Hg3Mg3SeS5 (P31m) by DFT-LDA (remark: doubtful: it includes the strain energy of another functional's geometry) -> mixing energy relative to HgMgS2 and HgMgSe2 in the P3m1 structure -3.107 meV atom⁻¹